DFT results

## MgY4Te5 (I4/m), neutral B interstitial, 30-atom cell
HSE06 results
density of states within about 0.4 eV of the Fermi level: 0.361 states/eV per atom

## SrPdPO5 (C2/c), Li_i[0], 32-atom cell
SCAN results
density of states within about 0.4 eV of the Fermi level: 0.207 states/eV per atom

## Cs2SrSn2Se4 (C2/m), (010) surface, 4.2 Å film
HISS results
remark: doubtful: the cells may differ in a second way, such as a distortion that only some of them made, so their differences needn't come from the stated change
electron affinity: 2.87 eV

## MnZnF4 (Pnc2), Vac_F[0] (next to 1 Mn and 2 Zn), 24-atom cell
r2SCAN0 results
remark: not the ground state; doubtful
calculated widest gap near the Fermi level: 2.161 eV

## CdZn4Se2Te3 (Cm), (010) slab, 6.3 Å film
r2SCAN results
electron affinity: 3.50 eV

## B2Al3In3Sb4As4 (C2)
PBEsol+D3(BJ) results
remark: doubtful: it includes the strain energy of another functional's geometry
energy of mixing from BAl3Sb2As2 and BIn3Sb2As2 in the Cmm2 structure: 10.44 meV/atom

## HfTeHI (R3m), sheet, 3 layers
r2SCAN+D3(BJ) results
remark: doubtful
work function: 2.39 eV

## Ta2VO6 (C2/m), (010) slab, 5.6 Å film
r2SCAN+rVV10 results
largest spin moment on one atom: 2.343 μB

## β-Ga2Se3 (Cc), Mo substituting for Ga (site 1 of 2), 1 in 12
PET-OMat-S (machine-learned potential) results
substitution energy: 2.37 eV

## Cu3SbTe4 (Pmn2_1)
r2SCAN results
lattice constant a: 8.560 Å
lattice constant b: 7.358 Å
lattice constant c: 7.074 Å

## TlCrO2Cl2 (Pmm2)
HISS results
calculated widest gap near the Fermi level: 3.447 eV
calculated gap between filled and empty levels: 3.447 eV
largest spin moment on one atom: 2.681 μB

## Rb2PBr5, (100) film, about 12 Å thick (on the ordered crystal's own axes), with I for the outermost Br
HLE17 results
ionization potential: 7.14 eV

## Co2Ru4Ge2Si (Amm2)
r2SCAN results
volume: 13.2 Å³ per atom

## SrRuFeGe2 (I-4m2)
PBEsol results
energy of formation: -0.39 eV per atom

## NbW2Mo4 (I4mm), (100) slab, 7.9 Å film
PBEsol results
calculated band gap: 0.00 eV

## W6IrCo (Pm-3), Vac_Co[0], 32-atom cell
r2SCAN+rVV10 results
density of states within about 0.4 eV of the Fermi level: 0.904 states/eV per atom
spin polarisation near the Fermi level: -1.25 %
net spin moment of the cell: 7.831 μB
largest spin moment on one atom: 1.719 μB

## BaCu2InS4 (I-42m), Vac_Ba[0], 32-atom cell, from the pure elements
PET-OMAD-S (machine-learned potential) results
defect formation energy: 6.05 eV

## SrCaHf2Sb4 (P2/m)
revTPSS results
remark: doubtful: it includes the strain energy of another functional's geometry
energy of mixing from CaHfSb2 and SrHfSb2 in the R-3m structure: 5.680 meV/atom

## TaAt4 (C2/m), S substituting for At (site 3 of 3), 1 in 24
rVV10 results
substitution energy: -0.19 eV

## TaPt (P4/mmm), (110) slab, 13.8 Å film
BEEF-vdW results
remark: doubtful: it includes the strain energy of another functional's geometry
surface energy: 2.58 J/m²

## AgGaGeSe4 (I-4), Vac_Ga[0], 56-atom cell
AK13 results
net spin moment of the cell: 1 μB
largest spin moment on one atom: 0.310 μB

## TiSiC2 (P3m1), (11-20) slab, 9.7 Å film
WC results
electron affinity: 3.05 eV

## Ag3Cu2NiSn2 (P-4m2)
HSE06 results
density of states within about 0.4 eV of the Fermi level: 0.260 states/eV per atom

## Ca4Al6O13 (I-43m), Ti substituting for Al, 1 in 12
r2SCAN results
net spin moment of the cell: 0.925 μB
largest spin moment on one atom: 0.805 μB

## Al6C3N2 (R-3m), Mo substituting for Al (next to 3 C), 1 in 18
GAM results
remark: doubtful: the moment doesn't fit the electron count, so bands are partly filled on this k-mesh
net spin moment of the cell: 1.96 μB
largest spin moment on one atom: 1.232 μB

## BaSn2O3 (C2/c), (110) slab, 5.0 Å film
PBEsol results
surface energy: 0.26 J/m²

## SrRh2SiAs (I4mm)
r2SCAN results
energy of formation: -0.95 eV per atom

## CaIn3Bi2 (C2/c), (110) slab, 11.2 Å film
r2SCAN+SOC results
density of states within about 0.2 eV of the Fermi level: 0.284 states/eV per atom

## K2CuPbN6O12 (Fmmm), Pb_K[0], 44-atom cell
HSE06 results
density of states within about 0.4 eV of the Fermi level: 0.004 states/eV per atom
net spin moment of the cell: 1 μB
largest spin moment on one atom: 0.675 μB

## AgInSn3 (C2/m), (001) slab, 5.8 Å film
r2SCAN+SOC results
work function: 4.27 eV

## Zr2Nb3Fe (R-3m), Mn_Nb, 1 in 12
HSE12s results
remark: doubtful: it relaxed to a cell whose proportions differ from the given one's by over 8%
density of states within about 0.4 eV of the Fermi level: 0.815 states/eV per atom
spin polarisation near the Fermi level: 9.14 %
net spin moment of the cell: 6.446 μB
largest spin moment on one atom: 4.220 μB

## Sr3Pd3Si (P-1), Vac_Sr[0] (next to 5 Pd and 3 Si), 28-atom cell
HSE06 results
density of states within about 0.4 eV of the Fermi level: 0.368 states/eV per atom